First-principles data

[GGA-PBEsol] Pd_5 supported on the 0.5 ML (2×1) phase of O chemisorbed in the threefold hollows of W(110), not reacted with the substrate (remark: the same calculation in r2SCAN+rVV10 missed its lab check; a larger cell may hold a lower, longer shape; rests on an intact structure that is metastable against reacting with the surface; the flat form isn't level): energy difference between heaped or upright and flat-lying structures (former minus latter) = 0.74 eV
[r2SCAN+rVV10] Ni_4 on clean Si(100)-p(2×2) with buckled dimers, not reacted with the substrate (remark: this method missed its lab check; an atom lies within the surface; may include a change of the surface itself; the lowest form lies wholly beneath the top layer; rests on an intact structure that is metastable against reacting with the surface; the flat form may be barely stable, or a saddle; the flat form isn't level): energy difference between heaped or upright and flat-lying structures (former minus latter) = 1.73 eV
[GGA-PBEsol] Mo_3 cluster on TiN(111) with NH at 100% of the next-layer N sites, not reacted with the substrate (remark: the same calculation in r2SCAN+rVV10 missed its lab check; rests on an intact structure that is metastable against reacting with the surface; an idealized termination): energy difference between heaped or upright and flat-lying structures (former minus latter) = -0.09 eV
[GGA-PBEsol] a 5-atom Bi cluster on Mo(110), with half a layer of O in threefold hollows (2×1), unreacted with the surface (remark: the same calculation in r2SCAN+rVV10 missed its lab check; a larger cell may hold a lower, longer shape; rests on an intact structure that is metastable against reacting with the surface; the flat form isn't level): energy difference between heaped or upright and flat-lying structures (former minus latter) = 0.20 eV
[r2SCAN+rVV10] a 4-atom Zn cluster on bare TiC(100), unreacted with the surface (remark: this method missed its lab check): energy difference between heaped or upright and flat-lying structures (former minus latter) = 0.53 eV
[GGA-PBEsol] palladium cluster containing 5 atoms, supported on platinum(111), not reacted with the substrate (remark: the same calculation in r2SCAN+rVV10 missed its lab check): energy difference between heaped or upright and flat-lying structures (former minus latter) = 0.86 eV
[r2SCAN+rVV10] Mn_4 cluster on clean Si-Co-Si-trilayer-terminated CoSi₂(111), not reacted with the substrate (remark: this method missed its lab check; the flat form isn't level): energy difference between heaped or upright and flat-lying structures (former minus latter) = 3.58 eV